Simulation summary

(0 1 0)-oriented SnTiO4 surface [Cmmm], d_slab = 13.3 Å
functional: DFT-PBE
theoretical band gap: 1.9 eV